Crystal, Space group, Method, Formation energy [eV/atom]
TlAgBiF6, Cmmm, r2SCAN meta-GGA, -2.06